Computed values

Within r2SCAN meta-GGA, the Au_{Ga} defect in GaAl3P4 (P-43m, #215) (chemically ordered alloy) is found to have a nearest-neighbor Au-P distance (charge state -1) of 2.44 Å, an off-center displacement of Au (charge state -1) of 0.01 Å, a nearest-neighbor Au-P distance (charge state -2) of 2.44 Å and an off-center displacement of Au (charge state -2) of 0.01 Å.